{"formula": "HgCdMgSe3", "sg": "P3m1, trigonal", "case": "biaxially strained by -0.8% in the (11-20) plane", "xc": "PBEsol+D3(BJ)", "mean electron mass [electron masses]": 0.05}
{"formula": "CdTe", "sg": "P63/mmc, hexagonal", "xc": "PET-OMat-S (machine-learned potential)", "remark": "doubtful: it includes the strain energy of another functional's geometry", "energy of formation [eV per atom]": -0.2, "measured": "CdTe (F-43m): formation enthalpy = -102 kJ/mol (298 K)"}
{"formula": "ordered Zn2Ge0.5Si0.5O4", "sg": "P3m1, trigonal", "xc": "GGA-PBEsol", "bulk modulus [GPa]": 134}
{"formula": "In3NAsSb", "sg": "P3m1, trigonal", "case": "biaxially strained by +1.6% in the (0001) plane", "xc": "GGA-PBEsol", "density of states within about 0.4 eV of the Fermi level [states/eV per atom]": 0.147, "energy relative to the unstrained cell [meV/atom]": 3.915, "mean in-plane stress, positive in tension [GPa]": 1.454}
{"formula": "CoW7", "sg": "Im-3m, cubic", "xc": "GGA-PBEsol", "volume [Å³ per atom]": 15}
{"formula": "ordered Si1.5Ge1.5N4", "sg": "Pm, monoclinic", "case": "biaxially strained by -2.4% in the (001) plane", "xc": "GGA-PBE", "volume [Å³ per atom]": 11}
{"formula": "Ag2Li", "sg": "P-3m1, trigonal", "xc": "r²SCAN", "remark": "without LO-TO splitting", "top optical phonon [cm⁻¹]": 341}
{"formula": "TaScO4", "sg": "P-4m2, tetragonal", "xc": "GGA-PBEsol", "energy of formation [eV per atom]": -3.2}